DFT results

Q: What does HSE06@PBE give for HGaO2 (#205)?
A: The computed minimum direct band gap is 3.969 eV.
As measured, HGaO2 (α, orthorhombic, Pnma) has an optical gap of 5.27 eV (direct allowed, sol-gel film on quartz annealed at 300 C, UV-VIS absorption).

Q: What does DFT (PBEsol) give for NiPtSi2 (#26) (+2.4% uniaxial strain along [010])?
A: The D(E) averaged from about 0.2 eV below to about 0.2 eV above EF is 0.275 states/eV per atom, the strain-induced change in total energy is 4.493 meV atom⁻¹ and the σ_uniaxial (tensile > 0) is 4.290 GPa.

Task: estimate the PBE+D3(BJ) result for NaSbCl2I2 (#156) (at 3 GPa).
Answer: ρ 4.841 g/cm3, average nearest-neighbor distance 2.876 angstrom and mean bond length between the Na site and its 6 nearest neighbours 3.076 angstrom

Task: estimate the DFT (PBEsol) result for VW7N8 (P3m1).
Answer: ρ 15.32 g/cm3, average nearest-neighbor distance 2.133 angstrom, a 5.652 angstrom, lattice parameter c 5.682 angstrom and mean bond length between the W site and its 6 nearest neighbours 2.169 angstrom

Task: estimate the MACE-MPA-0 (machine-learned potential) result for Ni4GeSi (Pmmn).
Answer: volume 11.4 Å³/atom

Task: estimate the DFT (LDA) result for Al8ZrLa (#12) (remark: doubtful: it includes the strain energy of another functional's geometry).
Answer: enthalpy of formation -0.19 eV atom⁻¹

Q: What does DFT (r2SCAN) give for NbTiPb2O6 (#123)?
A: The D(E) averaged from about 0.2 eV below to about 0.2 eV above EF is 0.233 states/eV per atom.

Task: estimate the PET-OMat-S (machine-learned potential) result for Ta3Si4C5Ge2 (#8) (remark: without LO-TO splitting).
Answer: highest phonon wavenumber at q = 0 (without LO–TO splitting) 858 cm-1